Computed values

LAK on r²SCAN geometries gives a Ga atom (bonded to 5 O at 1.89 to 2.00 Å) in amorphous Ga2O3 (a-Ga2O3) (no defects, quench #8) (remark: such values missed their lab check; a learned potential made the glass) a ⁷¹Ga NMR quadrupolar coupling parameter C_Q of -16.4 MHz.

DFT-r2SCAN predicts that a Si dangling bond (backed by two Si and one Ge, a centre of the Pb family) with added S near the interface of SiO2 on biaxially strained Si0.75Ge0.25(001) (in-plane lattice constant of Si) (Si0.75Ge0.25 side of interface 1, d = 0.9 Å) (remark: one site in one model; the site was built around H, so may be tight; a lower structure may be missing; the passivant also bonds to other atoms; the defect moves or rebonds away from this site; not checked against measurements) has a sulfur binding energy (positive when bound, relative to the free atom) for a charge-conserving reaction at q = +1 of 3.67 eV.

r²SCAN+rVV10 gives the reaction Hf(dmae)* + 3 F* → Hf vacancy + HfF3(dmae)(g) (dmae = 2-dimethylaminoethoxide) at a top Hf atom (originally bonded to 6 F) on (100) HfF4 surface (1.52 nm² supercell) (remark: not checked against measurements) an E_des of the etch product of 4.49 eV.

HISS + one-dimensional multiphonon theory with HSE06 coupling predicts that a W-on-In substitution neighboring the O self-interstitial in indium gallium zinc oxide (InGaZnO4) (space group P2/m, no. 10) (ordered-cation cell, In site, coordination number 6 (O), d_avg = 2.19 Å, M = 0 μB (q = +3), M = 1 μB (q = +2), metastable at q = +2) (remark: one charge is never the lowest (negative U); such values missed their lab check badly, and real capture can be far faster) has a direct multiphonon-emission cross section for conduction-band electron capture at 300 K, q = +3 of 2.6e-14 cm².

DFT-r2SCAN predicts that Mo substituting for Al at the Σ3 (111)[1-10] symmetric tilt grain boundary in RhAl with the CsCl structure (one solute per 0.61 nm² of boundary area) (remark: not checked against measurements) has a ΔE_seg for the lowest-energy segregation site, bulk RhAl substitutional reference (negative = attractive) of -0.27 eV.

RPBE//rev-vdW-DF2 gives the reaction W(CO)6(g) + 6 H2O(g) → W(s) + 6 CO2(g) + 6 H2(g) (remark: this method missed its lab check, putting depositions too far uphill) a reaction energy from total electronic energies of 0.21 eV, a Gibbs free energy change at 200 °C for gaseous reactants and products each at 1 bar of -3.09 eV, a Gibbs free energy change at 300 °C for gaseous reactants and products each at 1 bar of -3.56 eV and a Gibbs free energy change at 400 °C for gaseous reactants and products each at 1 bar of -4.05 eV.

TASK gives near-interface Ti_In in an a-HfO2/a-In3GaZn2O8 stack (d = 0.9 Å from interface 2 into a-In3GaZn2O8, local coordination 6 × O) (remark: one site in one model; one charge is only metastable; the glass itself may hold the carrier) a (+1/0) charge transition level above the VBM of amorphous In3GaZn2O8 of 2.60 eV.

DFT-PBEsol gives the band of the bend of OH bonded to Hf (mixed with the bend of OH bonded to Hf and Si; one mode per cell) at the reacting site after the step Hf-O-H* + SiCl4 → Hf-O-SiCl3* + HCl (earlier: HfCl4 binds at O-H and loses Cl as HCl, then H2O replaces the grafted group's Cl with OH, releasing HCl (three times)) on α-cristobalite SiO2(101) surface with 4.9 single silanol groups per nm² (1.6 nm² surface cell) (remark: such values missed their lab check in r2SCAN+rVV10; another conformer than in r2SCAN+rVV10; the product may have lower forms; less sure, as it couples to atoms that were held) a harmonic frequency ω of 534 cm-1.